Calculated properties

| compound | system | theory | remark | result |
|---|---|---|---|---|
| ferroelectric o-phase (Pca21) Hf$_{0.5}$Zr$_{0.5}$O$_{2}$ (001) layer between two grounded Ti-terminated TiN (111) contacts | 8 cation planes thick, ordered alloy, rock-salt TiN strained to fit the film, abrupt single-domain model, polarization counted from cubic fluorite, planes counted from the interface that the polarization points away from | r²SCAN+rVV10 | not checked against measurements; the film became distorted at an interface | density of states at the Fermi level in cation plane 7 0.061 per eV per cation; density of states at the Fermi level in cation plane 8 0.32 per eV per cation |
| Pt(111)/w-Al$_{0.67}$Sc$_{0.33}$N(0001)/Pt(111) capacitor in short circuit | 8 cation planes thick, ordered alloy with zigzag chains of the rarer cation, fcc Pt strained to fit the film, abrupt single-domain model, with 1/3 H added for each outermost cation at its top interface, polarized away from the top interface, planes counted from the interface that the polarization points away from | r²SCAN+rVV10 | not checked against measurements | density of states at the Fermi level in cation plane 7 0.0097 per eV per cation; density of states at the Fermi level in cation plane 8 0.017 per eV per cation |
| shorted thin-film capacitor of wurtzite-structured AlN(0001) with Hf-terminated HfN(111) as top and bottom electrodes | 8 cation planes thick, rock-salt HfN strained to fit the film, abrupt single-domain model, planes counted from the interface that the polarization points away from | r²SCAN+rVV10 | not checked against measurements | density of states at the Fermi level in cation plane 7 0.0055 per eV per cation; density of states at the Fermi level in cation plane 8 0.020 per eV per cation |
| NiAl(110)/wz-GaN(0001)/NiAl(110) stack in short circuit | 8 cation planes thick, CsCl-type NiAl strained to fit the film, abrupt single-domain model, planes counted from the interface that the polarization points away from | r²SCAN+rVV10 | not checked against measurements | density of states at the Fermi level in cation plane 7 0.011 per eV per cation; density of states at the Fermi level in cation plane 8 0.065 per eV per cation |
| a shorted capacitor of tetragonal (P4mm) KNbO3 (001) between Ir(001) electrodes | 17 cation planes thick, ending in KO, fcc Ir strained to fit the film, abrupt single-domain model, planes counted from the interface that the polarization points away from | r²SCAN+rVV10 | not checked against measurements | density of states at the Fermi level in cation plane 7 4.6e-06 per eV per cation; density of states at the Fermi level in cation plane 8 5.1e-05 per eV per cation; density of states at the Fermi level in cation plane 9 1.3e-06 per eV per cation; density of states at the Fermi level in cation plane 10 0.00012 per eV per cation; density of states at the Fermi level in cation plane 11 5.9e-06 per eV per cation; density of states at the Fermi level in cation plane 12 0.00099 per eV per cation |
| a shorted capacitor of polar (Pca21) Hf0.5Zr0.5O2 (001) between W(110) electrodes | 8 cation planes thick, ordered alloy, bcc W strained to fit the film, abrupt single-domain model, polarization counted from cubic fluorite, with Al in place of all the outermost cations and 1/2 O removed for each outermost cation at its top interface, polarized toward the top interface, planes counted from the interface that the polarization points away from | r²SCAN+rVV10 | not checked against measurements | density of states at the Fermi level in cation plane 7 0.011 per eV per cation; density of states at the Fermi level in cation plane 8 0.036 per eV per cation |
| ferroelectric orthorhombic (Pca2_1) Hf$_{0.5}$Zr$_{0.5}$O$_{2}$(001) sandwiched between RuAl(110) electrodes under short-circuit conditions | 8 cation planes thick, ordered alloy, CsCl-type RuAl strained to fit the film, abrupt single-domain model, polarization counted from cubic fluorite, planes counted from the interface that the polarization points away from | r²SCAN+rVV10 | not checked against measurements | density of states at the Fermi level in cation plane 7 0.0046 per eV per cation; density of states at the Fermi level in cation plane 8 0.092 per eV per cation |
| MoSi$_{2}$(110)/wz-GaN(0001)/MoSi$_{2}$(110) stack in short circuit | 8 cation planes thick, tetragonal MoSi2 strained to fit the film, single domain, planes counted from the interface that the polarization points away from | r²SCAN+rVV10 | not checked against measurements; the electrode is strained by up to 5.8%; an electrode reconstructed; an interface reacted | density of states at the Fermi level in cation plane 7 0.020 per eV per cation; density of states at the Fermi level in cation plane 8 0.054 per eV per cation |
| short-circuited Cu(110)/Hf$_{0.5}$Zr$_{0.5}$O$_{2}$(001)/Cu(110) capacitor with a polar Pca2_1 film | 8 cation planes thick, ordered alloy, fcc Cu strained to fit the film, abrupt single-domain model, polarization counted from cubic fluorite, planes counted from the interface that the polarization points away from | r²SCAN+rVV10 | not checked against measurements | density of states at the Fermi level in cation plane 7 0.0059 per eV per cation; density of states at the Fermi level in cation plane 8 0.13 per eV per cation |
| Al(111)/w-Al$_{0.67}$Sc$_{0.33}$N(0001)/Al(111) capacitor in short circuit | 8 cation planes thick, ordered alloy with zigzag chains of the rarer cation, fcc Al strained to fit the film, abrupt single-domain model, with 1/3 H added for each outermost cation at its top interface, polarized toward the top interface, planes counted from the interface that the polarization points away from | r²SCAN+rVV10 | not checked against measurements; an electrode reconstructed | density of states at the Fermi level in cation plane 7 0.0045 per eV per cation; density of states at the Fermi level in cation plane 8 0.048 per eV per cation |
| ferroelectric orthorhombic (Pca2_1) ZrO$_{2}$(001) sandwiched between IrAl(110) electrodes under short-circuit conditions | 8 cation planes thick, CsCl-type IrAl strained to fit the film, abrupt single-domain model, polarization counted from cubic fluorite, planes counted from the interface that the polarization points away from | r²SCAN+rVV10 | not checked against measurements | density of states at the Fermi level in cation plane 7 0.0036 per eV per cation; density of states at the Fermi level in cation plane 8 0.063 per eV per cation |
| t-BaTiO$_{3}$(001) (space group P4mm) between Co-terminated CoAl(001) electrodes in short circuit | 17 cation planes thick, ending in BaO, CsCl-type CoAl strained to fit the film, abrupt single-domain model, planes counted from the interface that the polarization points away from | r²SCAN+rVV10 | not checked against measurements | density of states at the Fermi level in cation plane 7 3.3e-06 per eV per cation; density of states at the Fermi level in cation plane 8 0.00018 per eV per cation; density of states at the Fermi level in cation plane 9 8.7e-06 per eV per cation; density of states at the Fermi level in cation plane 10 0.0011 per eV per cation; density of states at the Fermi level in cation plane 11 5.9e-05 per eV per cation; density of states at the Fermi level in cation plane 12 0.0080 per eV per cation |
| ferroelectric orthorhombic (Pca2_1) HfO$_{2}$(001) sandwiched between RhAl(110) electrodes under short-circuit conditions | 8 cation planes thick, CsCl-type RhAl strained to fit the film, abrupt single-domain model, polarization counted from cubic fluorite, planes counted from the interface that the polarization points away from | r²SCAN+rVV10 | not checked against measurements | density of states at the Fermi level in cation plane 7 0.0040 per eV per cation; density of states at the Fermi level in cation plane 8 0.074 per eV per cation |
| shorted thin-film capacitor of wurtzite-structured GaN(0001) with C-terminated TaC(111) as top and bottom electrodes | 8 cation planes thick, rock-salt TaC strained to fit the film, single domain, planes counted from the interface that the polarization points away from | r²SCAN+rVV10 | not checked against measurements; an interface reacted | density of states at the Fermi level in cation plane 7 0.0012 per eV per cation; density of states at the Fermi level in cation plane 8 0.0093 per eV per cation |
| short-circuited V(001)/PbTiO$_{3}$(001)/V(001) capacitor with a tetragonal P4mm film | 16 cation planes thick, ending in TiO2 below and PbO above, bcc V strained to fit the film, abrupt single-domain model, polarized away from the top interface, planes counted from the interface that the polarization points away from | r²SCAN+rVV10 | not checked against measurements; the electrode is strained by up to 7.9% | density of states at the Fermi level in cation plane 7 0.0024 per eV per cation; density of states at the Fermi level in cation plane 8 0.22 per eV per cation; density of states at the Fermi level in cation plane 9 0.0034 per eV per cation; density of states at the Fermi level in cation plane 10 0.33 per eV per cation; density of states at the Fermi level in cation plane 11 0.0050 per eV per cation; density of states at the Fermi level in cation plane 12 0.52 per eV per cation |
| a shorted capacitor of polar (Pca21) Hf0.5Zr0.5O2 (001) between Zr-ended ZrN(111) electrodes | 8 cation planes thick, ordered alloy, rock-salt ZrN strained to fit the film, abrupt single-domain model, polarization counted from cubic fluorite, planes counted from the interface that the polarization points away from | r²SCAN+rVV10 | not checked against measurements; the electrode is strained by up to 6.7% | density of states at the Fermi level in cation plane 7 0.13 per eV per cation; density of states at the Fermi level in cation plane 8 0.32 per eV per cation |
| short-circuited Mo(110)/ZrO$_{2}$(001)/Mo(110) capacitor with a polar Pca2_1 film | 8 cation planes thick, bcc Mo strained to fit the film, abrupt single-domain model, polarization counted from cubic fluorite, planes counted from the interface that the polarization points away from | r²SCAN+rVV10 | not checked against measurements | density of states at the Fermi level in cation plane 7 0.0076 per eV per cation; density of states at the Fermi level in cation plane 8 0.15 per eV per cation |
| Ag(111)/w-AlN(0001)/Ag(111) capacitor in short circuit | 8 cation planes thick, fcc Ag strained to fit the film, abrupt single-domain model, planes counted from the interface that the polarization points away from | r²SCAN+rVV10 | not checked against measurements; the electrode is strained by up to 5.3%; an electrode reconstructed | density of states at the Fermi level in cation plane 7 0.0032 per eV per cation; density of states at the Fermi level in cation plane 8 0.025 per eV per cation |
| a shorted capacitor of polar (Pca21) Hf0.5Zr0.5O2 (001) between O-ended RuO2(100) electrodes | 8 cation planes thick, ordered alloy, rutile RuO2 strained to fit the film, abrupt single-domain model, polarization counted from cubic fluorite, polarized from bottom to top, with one O vacancy in the outermost layer at the bottom interface, one per 79 Å², neutral cell, planes counted from the interface that the polarization points away from | r²SCAN+rVV10 | not checked against measurements; the film became distorted at an interface | density of states at the Fermi level in cation plane 7 0.0025 per eV per cation; density of states at the Fermi level in cation plane 8 0.050 per eV per cation |
| a shorted capacitor of polar (Pca21) Hf0.5Zr0.5O2 (001) between Mo(110) electrodes | 8 cation planes thick, ordered alloy, bcc Mo strained to fit the film, abrupt single-domain model, polarization counted from cubic fluorite, with Ta in place of all the outermost cations and 1/2 O added for each outermost cation at its top interface, polarized toward the top interface, planes counted from the interface that the polarization points away from | r²SCAN+rVV10 | not checked against measurements | density of states at the Fermi level in cation plane 7 0.013 per eV per cation; density of states at the Fermi level in cation plane 8 0.24 per eV per cation |
| short-circuited Pt(001)/PbTiO$_{3}$(001)/Pt(001) capacitor with a tetragonal P4mm film | 17 cation planes thick, ending in PbO, fcc Pt strained to fit the film, abrupt single-domain model, with La in place of all the outermost cations at its top interface, polarized toward the top interface, planes counted from the interface that the polarization points away from | r²SCAN+rVV10 | not checked against measurements | density of states at the Fermi level in cation plane 7 1.1e-05 per eV per cation; density of states at the Fermi level in cation plane 8 2e-05 per eV per cation; density of states at the Fermi level in cation plane 9 1.6e-05 per eV per cation; density of states at the Fermi level in cation plane 10 4.6e-05 per eV per cation; density of states at the Fermi level in cation plane 11 0.00014 per eV per cation; density of states at the Fermi level in cation plane 12 0.0062 per eV per cation |
| (001)-oriented SrRuO$_{3}$/P4mm-PbTiO$_{3}$/SrRuO$_{3}$ heterostructure with SrO-terminated electrodes under short-circuit boundary conditions | 17 cation planes thick, ending in TiO2, cubic perovskite SrRuO3 strained to fit the film, abrupt single-domain model, with Sn in place of all the outermost cations at its top interface, polarized away from the top interface, planes counted from the interface that the polarization points away from | r²SCAN+rVV10 | not checked against measurements | density of states at the Fermi level in cation plane 7 2.5e-06 per eV per cation; density of states at the Fermi level in cation plane 8 6.5e-07 per eV per cation; density of states at the Fermi level in cation plane 9 6e-07 per eV per cation; density of states at the Fermi level in cation plane 10 5.2e-06 per eV per cation; density of states at the Fermi level in cation plane 11 1.4e-05 per eV per cation; density of states at the Fermi level in cation plane 12 4.6e-05 per eV per cation |
| short-circuited W(110)/HfO$_{2}$(001)/W(110) capacitor with a polar Pca2_1 film | 8 cation planes thick, bcc W strained to fit the film, abrupt single-domain model, polarization counted from cubic fluorite, planes counted from the interface that the polarization points away from | r²SCAN+rVV10 | not checked against measurements | density of states at the Fermi level in cation plane 7 0.0091 per eV per cation; density of states at the Fermi level in cation plane 8 0.25 per eV per cation |
| shorted thin-film capacitor of wurtzite-structured Al$_{0.67}$Sc$_{0.33}$N(0001) with N-terminated VN(111) as top and bottom electrodes | 8 cation planes thick, ordered alloy with zigzag chains of the rarer cation, rock-salt VN strained to fit the film, abrupt single-domain model, planes counted from the interface that the polarization points away from | r²SCAN+rVV10 | not checked against measurements; an electrode reconstructed | density of states at the Fermi level in cation plane 7 0.0020 per eV per cation; density of states at the Fermi level in cation plane 8 0.0080 per eV per cation |
| a shorted capacitor of polar (Pca21) Hf0.5Zr0.5O2 (001) between O-ended IrO2(100) electrodes | 8 cation planes thick, ordered alloy, rutile IrO2 strained to fit the film, abrupt single-domain model, polarization counted from cubic fluorite, polarized from bottom to top, with one O vacancy in the outermost layer at the bottom interface, one per 79 Å², neutral cell, planes counted from the interface that the polarization points away from | r²SCAN+rVV10 | not checked against measurements; the film became distorted at an interface | density of states at the Fermi level in cation plane 7 0.0028 per eV per cation; density of states at the Fermi level in cation plane 8 0.048 per eV per cation |
| short-circuited Au(001)/KNbO$_{3}$(001)/Au(001) capacitor with a tetragonal P4mm film | 17 cation planes thick, ending in KO, fcc Au strained to fit the film, abrupt single-domain model, planes counted from the interface that the polarization points away from | r²SCAN+rVV10 | not checked against measurements | density of states at the Fermi level in cation plane 7 1.1e-05 per eV per cation; density of states at the Fermi level in cation plane 8 2.9e-05 per eV per cation; density of states at the Fermi level in cation plane 9 1.9e-06 per eV per cation; density of states at the Fermi level in cation plane 10 1.8e-05 per eV per cation; density of states at the Fermi level in cation plane 11 4.3e-07 per eV per cation; density of states at the Fermi level in cation plane 12 0.00014 per eV per cation |
| ferroelectric orthorhombic (Pca2_1) Hf$_{0.5}$Zr$_{0.5}$O$_{2}$(001) sandwiched between CoAl(110) electrodes under short-circuit conditions | 8 cation planes thick, ordered alloy, CsCl-type CoAl strained to fit the film, abrupt single-domain model, polarization counted from cubic fluorite, polarized from bottom to top, with one O moved from the film's outermost layer into the electrode at the bottom interface, one per 79 Å², neutral cell, planes counted from the interface that the polarization points away from | r²SCAN+rVV10 | not checked against measurements; the electrode is strained by up to 6.9% | density of states at the Fermi level in cation plane 7 0.0042 per eV per cation; density of states at the Fermi level in cation plane 8 0.066 per eV per cation |
| NbN(110)/wz-AlN(0001)/NbN(110) stack in short circuit | 8 cation planes thick, rock-salt NbN strained to fit the film, abrupt single-domain model, planes counted from the interface that the polarization points away from | r²SCAN+rVV10 | not checked against measurements | density of states at the Fermi level in cation plane 7 0.0026 per eV per cation; density of states at the Fermi level in cation plane 8 0.013 per eV per cation |
| a shorted capacitor of tetragonal (P4mm) KNbO3 (001) between Pt(001) electrodes | 17 cation planes thick, ending in KO, fcc Pt strained to fit the film, abrupt single-domain model, planes counted from the interface that the polarization points away from | r²SCAN+rVV10 | not checked against measurements | density of states at the Fermi level in cation plane 7 1.9e-06 per eV per cation; density of states at the Fermi level in cation plane 8 2.3e-05 per eV per cation; density of states at the Fermi level in cation plane 9 1.7e-07 per eV per cation; density of states at the Fermi level in cation plane 10 3.8e-05 per eV per cation; density of states at the Fermi level in cation plane 11 6.2e-07 per eV per cation; density of states at the Fermi level in cation plane 12 0.00035 per eV per cation |
| a shorted capacitor of wurtzite Al0.67Sc0.33N (0001) between Rh(110) electrodes | 8 cation planes thick, ordered alloy with zigzag chains of the rarer cation, fcc Rh strained to fit the film, abrupt single-domain model, planes counted from the interface that the polarization points away from | r²SCAN+rVV10 | not checked against measurements; the electrode is strained by up to 5.0% | density of states at the Fermi level in cation plane 7 0.0083 per eV per cation; density of states at the Fermi level in cation plane 8 0.035 per eV per cation |
| short-circuited Pt(001)/BaTiO$_{3}$(001)/Pt(001) capacitor with a tetragonal P4mm film | 17 cation planes thick, ending in BaO, at -2% biaxial strain, fcc Pt strained to fit the film, abrupt single-domain model, planes counted from the interface that the polarization points away from | r²SCAN+rVV10 | not checked against measurements | density of states at the Fermi level in cation plane 7 5.3e-07 per eV per cation; density of states at the Fermi level in cation plane 8 4.3e-06 per eV per cation; density of states at the Fermi level in cation plane 9 3.8e-08 per eV per cation; density of states at the Fermi level in cation plane 10 1.6e-06 per eV per cation; density of states at the Fermi level in cation plane 11 3.6e-08 per eV per cation; density of states at the Fermi level in cation plane 12 1.7e-05 per eV per cation |
| a shorted capacitor of tetragonal (P4mm) PbZr0.5Ti0.5O3 (001) between NbO2-ended SrNbO3(001) electrodes | 17 cation planes thick, ending in PbO, ordered alloy, cubic perovskite SrNbO3 strained to fit the film, abrupt single-domain model, planes counted from the interface that the polarization points away from | r²SCAN+rVV10 | not checked against measurements | density of states at the Fermi level in cation plane 7 0.0052 per eV per cation; density of states at the Fermi level in cation plane 8 0.14 per eV per cation; density of states at the Fermi level in cation plane 9 0.011 per eV per cation; density of states at the Fermi level in cation plane 10 0.23 per eV per cation; density of states at the Fermi level in cation plane 11 0.028 per eV per cation; density of states at the Fermi level in cation plane 12 0.41 per eV per cation |